Calculations on Nb2RhAl3(10-10) surface (#194) (13.5 Å thick) with hybrid DFT (HSE06) (remark: doubtful: it includes the strain energy of another functional's geometry) yield an E_surf of 2.0 J/m2.
With hybrid DFT (HSE06), we obtain for HfPdAgAl(110) surface (#216) (11.4 Å thick) a work function of 4.1 eV.
Calculations on β-bismuth orthoniobate with DFT (r2SCAN) yield a formation energy of -2.3 eV atom⁻¹.
Calculations on In3Ga5Se4S4 (#6) with HSE06+D3(BJ) (remark: doubtful: it includes the strain energy of another functional's geometry) yield a formation energy of -0.7 eV atom⁻¹.
Calculations on ScZrPtPd(110) surface (#216) (4.6 Å thick) with WC yield a calculated band gap of 0.0 eV.
Calculations on InGa3P2As2(010) surface (#8) (6.0 Å thick) with DFT (PBEsol) yield a VBM depth below vacuum of 5.2 eV.
With rev-vdW-DF2, we obtain for a neutral Se-on-Te antisite (site 2 of 3) in Ga8Te3Se5 (#6) (32-atom host supercell, chemical potentials taken from the elemental phases) (remark: doubtful: it includes the strain energy of another functional's geometry) a defect formation energy of -0.7 eV.
Calculations on Rb2LiAs (#63) with hybrid DFT (HSE06) yield a calculated band gap of 1.3 eV.
With DFT (r2SCAN), we obtain for a Ti substitutional on vanadium in LuVO4 (lutetium vanadate) (#63) (1-in-6 replacement) a lattice parameter a of 5.778 Å, a b-axis length of 8.601 Å, a lattice parameter c of 6.931 Å, a mean dopant–neighbour distance over the 4 closest atoms of 1.812 Å and an atomic volume change ΔΩ/Ω0 of 0.423 %.
Calculations on a neutral Ir-on-Cu antisite in Ir3Cu (#123) (32-atom simulation cell) with DFT-LDA yield a density of electronic states g(E) within roughly 0.4 eV on either side of the Fermi level of 0.885 states/eV per atom.
In experiments on SrN6 (Fddd), the formation enthalpy is 6.8 kJ/mol, or 0.01 eV/atom. With TPSS, we obtain for SrN6 (#70) (remark: doubtful: it includes the strain energy of another functional's geometry) a formation energy of -0.1 eV atom⁻¹.
Calculations on the (10-10) surface of Ru3PtGa4 (R-3m) (4.9 Å film) with DFT (r2SCAN) yield a calculated band gap of 0.0 eV.
Calculations on a S substitutional on Se (site 1 of 2) in La6SnP2Se3 (#2) (1-in-9 replacement) with DFT (r2SCAN) yield a density of electronic states g(E) within roughly 0.4 eV on either side of the Fermi level of 0.360 states/eV per atom.
With hybrid DFT (HSE06), we obtain for Ti2Ta2Zn (#69) (remark: doubtful: it includes the strain energy of another functional's geometry) a formation energy of 0.0 eV atom⁻¹.
With DFT (r2SCAN), we obtain for a neutral In vacancy defect (site 5 of 5) in In5P2As3 (#8) (30-atom simulation cell) (remark: doubtful: the moment doesn't fit the electron count, so bands are partly filled on this k-mesh) a M_tot per cell of 0.750 Bohr magnetons and a maximum spin magnetic moment on a single atom of 0.303 Bohr magnetons.
With HSE06+D3, we obtain for AsSe2 (#12) a calculated band gap of 1.1 eV.